Q: What does DFT-r2SCAN give for RbAg2F3 [Pmmn]?
A: The per-atom electron population of the occupied Rb(4p) states is 6.0, the occupied Rb 4p band center relative to the valence band maximum is -9.63 eV, the per-atom electron population of the occupied Ag(4d) states is 9.9, the occupied Ag 4d band center relative to the valence band maximum is -1.85 eV, the per-atom electron population of the occupied F(2p) states is 5.7 and the occupied F 2p band center relative to the valence band maximum is -3.85 eV.

Q: What does r2SCAN+U give for Sr4CaYCu4Co2O14 [C2/m]?
A: The Co–O nearest-neighbor distance is 1.81 Å, the Cu–O nearest-neighbor distance is 1.90 Å, the Y–O nearest-neighbor distance is 2.38 Å, the Sr–O nearest-neighbor distance is 2.39 Å and the Ca–O nearest-neighbor distance is 2.42 Å.

Task: estimate the DFT-r2SCAN result for Ti2Ta4W [P-1].
Answer: heat of formation 0.02 eV per atom

Q: What does DFT-r2SCAN give for Sc5TeSe5 [C2/m]?
A: The Drude plasma frequency is 3.41 eV, the r.m.s. Fermi speed is 4.68 ×10⁵ m/s, the electrical resistivity times electron MFP is 20.8 ×10⁻¹⁶ Ω m², the lowest free-carrier plasma energy is 2.84 eV, the Drude plasma energy (maximum over directions) is 3.94 eV and the ρ0λ along the best axis is 17.1 ×10⁻¹⁶ Ω m².

Task: estimate the DFT-r2SCAN result for Sc6As3Se2S [C2/m].
Answer: unscreened intraband plasma energy 4.34 eV, minimum unscreened ħω_p over polarizations 3.98 eV, energy of the lowest plasmon mode 1.41 eV, spectral width of the transmission window above the plasmon 0.00 eV, αs (opaque sample) 57 % and luminous transmittance of a 10 nm thick film 54 %

Q: What does DFT-HSE06 give for SrMnGe [P4/nmm]?
A: The calculated minimum direct energy gap is 0.28 eV.

Q: What does r2SCAN+U give for NiGa2SnO6 [R3]?
A: The electron band mass is 0.26 m₀.

Q: What does DFT-HSE06 give for Ba2Pd(PO4)2 [C2/m]?
A: The calculated minimum direct energy gap is 3.60 eV and the calculated Eg (with SOC) is 3.58 eV.